According to DFT (LDA), CdZnS2 (P63mc) (+2% biaxial strain in the (10-10) plane, other dimensions held) has a CBM effective mass of 0.13 mₑ.
According to GLLB-SC, orthorhombic Ga5AlP6 (C222, orthorhombic) (biaxial ε∥ = -2.4%, (001) plane) has a CBM effective mass of 0.35 mₑ.
According to DFT-r2SCAN, monoclinic Mg2Te3O8 (C2/c, monoclinic) has a CBM effective mass of 2.53 mₑ.
At the DFT-PBEsol level, rhombohedral GeSi5C5Sn (R3, rhombohedral) shows a CBM effective mass of 0.33 mₑ.